Computed values

When Na vacancy in Na5Nd4Si4O16F (space group I-4) (site 2a at 0 0 0, in the growth that favours it most) is calculated with r2SCAN with HSE06 band edges (remark: further charges may be stable), the defect formation energy E^f for a mid-gap Fermi level is -0.13 eV.
When a chlorine substitutional on oxygen in palmierite-type tribarium phosphate (site 6c at 0 0 0.33, in the growth that favours it most) is calculated with r2SCAN with HSE06 band edges (remark: further charges may be stable), the defect formation energy E^f for a mid-gap Fermi level is 2.56 eV.
We ran r2SCAN with HSE06 band edges on bismuth on the strontium site in monoclinic Sr₄Bi₂O₉ (space group P2₁/c, monoclinic) (site 4e at 0.16 0.0 0.67, in equilibrium with the phases into which the crystal would decompose) (remark: further charges may be stable) and found that its defect formation energy E^f for a mid-gap Fermi level is -1.60 eV.
We ran r2SCAN+rVV10 with HSE06 band edges on an oxygen substitutional on phosphorus in orthorhombic silicon diphosphide (space group Pbam, orthorhombic) (site 4g at 0.17 0.3 0, in the growth that favours it most) and found that its defect formation energy E^f for a mid-gap Fermi level is 2.46 eV.
We ran r2SCAN+rVV10 with HSE06 band edges on C on Sb's site in Cd2Sn2SbP3 (space group C2) (in the growth that favours it most) and found that its defect formation energy E^f for a mid-gap Fermi level is 2.82 eV.
When O vacancy in RbLuO2 (space group R-3m) (in the growth that favours it most) is calculated with r2SCAN with HSE06 band edges (remark: further charges may be stable), the defect formation energy E^f for a mid-gap Fermi level is 1.38 eV.
When a sulfur substitutional on arsenic in orthorhombic Ca₄As₃ (space group Pbam, orthorhombic) (site 8i at 0.16 0.18 0.23, in the growth that favours it most) is calculated with r2SCAN+rVV10 with HSE06 band edges (remark: further charges may be stable), the defect formation energy E^f for a mid-gap Fermi level is 0.47 eV.
When a molybdenum self-interstitial in tetragonal Cu₂MoSe₄ (space group P4̄2m, tetragonal) (in the growth that favours it most) is calculated with r2SCAN+rVV10 with HSE06 band edges, the defect formation energy E^f for a mid-gap Fermi level is 3.90 eV.